Calculated properties

CuFeRhO4 in P4122
functional: r²SCAN+U
average Bader volume per Cu atom: 11.1 Å³
average Bader volume per Fe atom: 7.5 Å³
average Bader volume per Rh atom: 11.4 Å³
average Bader volume per O atom: 11.2 Å³

ScCuAu4 in P4/mmm
functional: DFT-r2SCAN
product of resistivity and electron mean free path along the least favourable axis: 13.0 ×10⁻¹⁶ Ω m²

Tl2ThBr6 in P21/c
functional: r²SCAN+rVV10 shifted to the HSE06 gap
long-wavelength index of refraction: 2.01
high-frequency dielectric constant: 4.06
refractive index at 589 nm: 2.08
zero-frequency electronic birefringence Δn(0): 0.014
birefringence at 589 nm: 0.015
Abbe number (ν_d): 22

HgGaSbTe in R3m
functional: DFT-HSE06
calculated direct band gap: 0.23 eV
calculated E_g (with SOC): 0.00 eV

KNaAsSe3 in Cmcm
functional: r²SCAN+rVV10
volume-normalised absorption cross-section of a small spherical particle in water over 400–700 nm: 7.5 μm²/μm³
volume-normalised absorption cross-section of a small spherical particle in water over 700–1350 nm: 13 μm²/μm³

CaPb2(BO3)2 in C2/m
functional: DFT-r2SCAN
electron effective mass m*: 0.49 m_e

CeAuSi in P-6m2
functional: DFT-r2SCAN
volume per atom: 23 Å³/atom

YCu2ZnGa in Imm2
functional: DFT-r2SCAN
volume per atom: 17 Å³/atom

NaNpI6 in R-3
functional: r²SCAN+rVV10
electron effective mass m*: 3.60 m_e

Li2ZnW2O8 in P-1
functional: DFT-r2SCAN
average Bader volume per Li atom: 3.0 Å³
average Bader volume per Zn atom: 8.7 Å³
average Bader volume per W atom: 9.0 Å³
average Bader volume per O atom: 12.9 Å³

C26H20N2O2S4 in P-1
functional: r²SCAN+SOC
SOC-induced valence-band spin splitting: 0.00 meV
valence-band spin-splitting strength α_v: 0.00 eV Å
SOC-induced conduction-band spin splitting: 0.00 meV
spin-splitting strength α in the conduction band: 0.00 eV Å

K3LiZr3S8 in R-3m
functional: r²SCAN shifted to the HSE06 gap
ordinary refractive index at 589 nm: 2.95
refractive index along the c axis at 589 nm: 2.43

LiYAsH in P4/nmm
functional: r²SCAN shifted to the HSE06 gap
long-wavelength index of refraction: 3.31
high-frequency dielectric constant: 11.0
refractive index at 589 nm: 4.93
zero-frequency electronic birefringence Δn(0): 0.076
birefringence at 589 nm: 1.621
lowest photon energy with direct absorption coefficient α_dir ≥ 1 μm⁻¹: 1.27 eV

TaNb2In in Cmmm
functional: DFT-r2SCAN
C11: 221 GPa
C12: 157 GPa
C13: 112 GPa
C22: 205 GPa
C23: 102 GPa
C33: 248 GPa

SmMn2Ge2 in I4/mmm
functional: DFT-r2SCAN
germanium 4p occupation number per atom: 3.3
normalized first moment of the occupied Ge 4p projected density of states about E_F: -3.21 eV

NaGa2Br3 in I4/mmm
functional: r²SCAN+rVV10
shortest Na–Br bond length: 2.87 angstrom
shortest Ga–Br bond length: 3.02 angstrom